Calculated properties

Crystal; Space group; Method; Formation enthalpy [eV/atom]
UO (uranium monoxide); Fm-3m; r²SCAN+U; -2.4